First-principles data

[PET-MAD-S 1.6 (machine-learned potential)] Cs2FBr (P4/mmm, no. 123): C11 = 45.17 GPa, C12 = 0.55 GPa, C13 = 7.67 GPa, C33 = 56.59 GPa, C44 = -26.20 GPa
[MACE-MPA-0+D3(BJ) (machine-learned potential)] ScAlO3 (R3m) (remark: doubtful: the cell is unstable against strain in DFT): C11 = 129.5 GPa, C12 = 250.9 GPa, C13 = 107.7 GPa, C33 = 220.9 GPa, C44 = 41.98 GPa